Calculated properties

Within r2SCAN meta-GGA, a pair made of a Be atom occupying a Ga lattice site and an As monovacancy in CuAu-I ordered InGaAs2 (P-4m2) (net charge 0 e, In/Ga ordering on alternate (001) planes, unlike the near-random real alloy) (remark: such values missed their lab check, which had only other elements; one k-point can split like atoms by about 0.3 eV) is found to have a mean initial-state In 3d binding energy shift of 2 atoms at 3.1 Å from the defect centre, relative to the pristine crystal of 0.32 eV, a ΔEB(Ga 2p) w.r.t. perfect bulk (initial-state approx., 1 atom, 3.9 Å from defect center) of 0.51 eV, a mean initial-state Ga 2p binding energy shift of 2 atoms at 4.2 Å from the defect centre, relative to the pristine crystal of 0.00 eV, a mean initial-state In 3d binding energy shift of 2 atoms at 4.9 Å from the defect centre, relative to the pristine crystal of -0.02 eV and a ΔEB(Ga 2p) w.r.t. perfect bulk (initial-state approx., 1 atom, 5.0 Å from defect center) of -0.11 eV.

Within r2SCAN meta-GGA, a pair made of a Sn atom occupying an In lattice site and a Zn atom occupying an In lattice site in c-indium sesquioxide (0 charge state, on two indium sites, one coordinated by 6 O at 2.13 to 2.23 Å and the other by 6 O at 2.18 Å) (remark: such values missed their lab check, which had only other elements) is found to have a mean initial-state In 3d binding energy shift of 2 atoms at 2.9 Å from the defect centre, relative to the pristine crystal of 0.00 eV, a ΔEB(In 3d) w.r.t. perfect bulk (initial-state approx., 1 atom, 3.9 Å from defect center) of -0.11 eV and a ΔEB(In 3d) w.r.t. perfect bulk (initial-state approx., 1 atom, 4.5 Å from defect center) of -0.15 eV.